First-principles data

polar orthorhombic (Pca21) ZrO$_{2}$ with Al on 3.12% of the cation sites and Cl on 1.56% of the anion sites (stress-free, one quasi-random Zr31AlO63Cl cell) was studied in r2SCAN+rVV10, where its effective coordination number of Cl equals 2.6 and its mean bond length of Cl equals 2.395 Å. Within LAK, CaAu2 (Imma) (remark: not checked against measurements) is found to have a ballistic conductance per area (across the (111) plane) of 0.491 ×10¹⁵ S/m² and a ballistic conductance per area (mean over all planes) of 0.463 ×10¹⁵ S/m². Within ωB97X-D3(BJ), the transition state of the gas-phase protolysis TaH(NH2)2Cp2 + NH3 → Ta(NH2)3Cp2 + H2 (singlet path) is found to have a Ta-H distance (breaking bond) of 2.02 Å, a Ta-H Mayer bond order (breaking bond) of 0.43, a H-N distance (breaking bond) of 1.42 Å, a H-N Mayer bond order (breaking bond) of 0.28, a Ta-N distance (forming bond) of 2.19 Å and a Ta-N Mayer bond order (forming bond) of 0.69. A surface O atom (bonded to Si, and to Sb of the adsorbate; 0.3 Å below the adsorbate-free surface's top heavy atom) beside the adsorbed product of the step O-Sb(OEt)2* + H2S → O-Sb(OEt)(SH)* + EtOH (earlier: Sb(OEt)3 binds at O-H and loses OEt as EtOH) on α-cristobalite SiO$_{2}$(101) with 4.9 Q³ silanols/nm² (coverage 0.61 per nm²) was studied in HSE06 ΔSCF on r2SCAN+rVV10 geometries (remark: its lab check passed, but had no case like this; the product may have lower forms; less sure, as electrons probably drifted into a level that the hole pulls down), where its core-level O 1s binding energy (from the vacuum level of the adsorbate-free surface, calibrated to one measured line) equals 537.05 eV and its core-level O 1s binding-energy shift (relative to the substrate's own line) equals -0.91 eV. Pd-for-W substitution in amorphous W$_{64}$B$_{20}$N$_{16}$ (mean over sites) was studied in PBEsol on r2SCAN geometries (remark: not checked against measurements; a learned potential made the glass; sites were chosen for an easy hop of the host's atom), where its binding energy to a neighbouring W vacancy (positive if they attract) equals 0.31 eV, its barrier to hop into a neighbouring W vacancy equals 0.32 eV and its activation energy of the vacancy hop relative to W's own (barrier difference less binding) equals -0.73 eV. Within r2SCAN meta-GGA, a free-standing 0.76 nm thick (111) film of CoSi (P213) (12 atomic layers, unlike faces with the top one Co-terminated and cut 0.71 Å above the next Si layer, with 3 F atoms/nm² adsorbed in an ordered layer on the top face, 300 K, current along [10-1]) (remark: not checked against measurements; magnetic here, unlike the bulk, perhaps spuriously; functionals differ widely on its moments) is found to have a ballistic conductance per width of 1.72 G₀/nm, a ballistic conductance per cross-sectional area of 0.175 ×10¹⁵ S/m², a ratio to the bulk's ballistic conductance per area of 2.66, a ratio to the bulk's conductivity (at the same constant relaxation time) of 3.47, a share of the ballistic conductance in the majority spin channel of 90 % and a ratio to the clean film's ballistic conductance (along the same crystal direction) of 0.956. Within r2SCAN meta-GGA, an In atom (bonded to 5 O at 2.05 to 2.47 Å) in amorphous In-Zn mixed oxide with a molar In-to-Zn ratio of 5:1 (defect-free, quenched sample 7) (remark: such values missed their lab check, which had only other elements; a learned potential made the glass) is found to have a quadrupole coupling C_Q of ¹¹⁵In of 258 MHz and a field-gradient asymmetry η of 0.38. A neutral Be atom on Ga's site in GaAs(111)B-2×2 free of foreign adsorbates (1.66 nm² cell) was studied in RPBE//r2SCAN+rVV10 (remark: r2SCAN+rVV10 missed its lab check), where its segregation energy from the sixth atomic layer to the second atomic layer (negative if favourable) equals -0.02 eV and its segregation energy from the sixth atomic layer to the fourth atomic layer (negative if favourable) equals 0.05 eV. Within r2SCAN on HSE06 geometries, a pair made of a Hf-on-Al substitution and a Sc-on-Al substitution (Hf$_\text{Al}$–Sc$_\text{Al}$) in AlN (charge -1, spin 1, about Cs symmetry, nucleus: Sc with 4 N at 2.09 to 2.15 Å, part of the defect, 2.79 Å from the atom with the most spin) (remark: transition-metal guests' couplings missed their lab check; the orbital term is left out, and may be large) is found to have an isotropic ⁴⁵Sc hyperfine coupling a of 29.8 MHz and an axial ⁴⁵Sc hyperfine coupling b (A∥ = a + 2b) of 8.61 MHz. Within HSE06 hybrid DFT, a substitutional Ir dopant (Ir$_\text{C}$) in cubic diamond (C) (net spin 1 μB at charge 0 and 0 μB at charge -1) (remark: such energies were too low in their lab check) is found to have a vertical emission energy if radiative (electron capture at charge 0) of 0.73 eV, a vertical photoionization energy (electron release from charge -1) of 1.22 eV, a vertical emission energy if radiative (hole capture at charge -1) of 4.07 eV and a vertical photoionization energy (hole release from charge 0) of 4.56 eV. the aqueous oxidation of the Si-Si bond of Si(OH)3-SiH2BH3⁻ (a cluster model of boron-doped silicon) by peracetic acid (3 further explicit waters, etchant at 1 mol/L, multistep oxidation) was studied in ωB97M-V/SMD//B3LYP-D4 (remark: this method missed its lab check; the change with temperature is unreliable), where its Gibbs energy barrier at 80 °C (largest rise from the reactants or any minimum reached first) equals 102.4 kJ/mol and its log10 of the Eyring rate per bond in s⁻¹ (80 °C, 1 mol/L of etchant) equals -2.3. A Co interstitial (Co$_\text{i}$) in CaF$_{2}$ (Fm$\bar{3}$m, no. 225) (in the lowest form on its migration path) was studied in r2SCAN meta-GGA (remark: not checked against measurements), where its relaxation volume (charge +1, Fermi level at the valence band top) equals 9.6 Å³ and its relaxation volume (charge +1, Fermi level at the conduction band bottom) equals 20.4 Å³.